compound & symmetry & method & formation enthalpy [eV atom⁻¹] \\
\hline
AsTe2 & C2, monoclinic & r2SCAN+rVV10 & 0.04 \\